Formula; Case; Method; Remark; Result
clean NiSi(010) (Pnma setting, b the shortest axis); "surface Si atom (bonded to 4 Ni and Si, and to O of the adsorbate; level with the adsorbate-free surface's top heavy atom) beside intact adsorbed tBuOH, θ = 0.89 nm⁻²"; RPBE ΔSCF on r2SCAN+rVV10 geometries; "its lab check passed, but had no case like this; the thin slab distorts; the surface is metastable, as it has a lower form"; "binding energy of the Si 2p3/2 photoemission line (zero at the Fermi level, calibrated using one measured line) 100.11 eV; Si 2p3/2 core-level shift with respect to the substrate line 0.43 eV"
amorphous oxide of In and Ga in the atomic ratio 3:1; "O atom (neighbours Ga at 1.89 Å (which has 4 O), Ga at 1.91 Å (3 O), In at 2.38 Å (6 O), In at 2.44 Å (7 O); 3.16 Å from the defect) at an O vacancy with one H 2.6 Å away (charge 0; as H on metal; the missing O was bonded to 2 In and 1 Ga; the metals nearest to the vacant site are Ga at 1.9 Å, In at 2.3 Å, In at 2.3 Å, Ga at 3.0 Å and In at 3.4 Å)"; LAK on r2SCAN geometries; "not checked against measurements; a learned potential made the glass; this form is never the stable one in HSE06"; "¹⁷O isotropic hyperfine coupling constant -41.9 MHz; ¹⁷O hyperfine coupling A_xx (smallest-magnitude principal value) -31.5 MHz; ¹⁷O hyperfine tensor eigenvalue of second-largest magnitude -31.6 MHz; ¹⁷O hyperfine coupling A_zz (largest-magnitude principal value) -62.6 MHz"